Al3GaSe6 (Cm), +3% biaxial strain in the (001) plane, other dimensions held
functional: HSEsol
calculated minimum direct energy gap: 2.927 eV

orthorhombic YGaIn2N4 (Amm2, orthorhombic)
functional: r2SCAN-L
calculated minimum direct energy gap: 0.533 eV

Sr3TiGeO7 (I4mm), on the lattice of Sr3TiSnO7
functional: r2SCAN+rVV10
calculated minimum direct energy gap: 2.574 eV

triclinic C7H3ClN2O2 (P-1, triclinic), at 3 GPa
functional: HLE17
calculated minimum direct energy gap: 2.514 eV

monoclinic In2Cu2Te3S (C2, monoclinic), +0.8% uniaxial strain along [001]
functional: PBEsol
remark: doubtful: the gap is so narrow that the bands may be crossed or inverted
calculated minimum direct energy gap: 0.101 eV

monoclinic Bi2Ba3As4 (C2/c, monoclinic), on the lattice of Ba3Bi2P4
functional: HSE06
remark: doubtful: the k-points may have missed a band edge, or a crossing of bands
calculated minimum direct energy gap: 0.255 eV

tetragonal TeO3 (P-42_1c, tetragonal), at 2 GPa
functional: HSEsol
calculated minimum direct energy gap: 1.853 eV

trigonal Zn3Pb3S2Se4 (P3m1, trigonal)
functional: HSE06
calculated minimum direct energy gap: 1.424 eV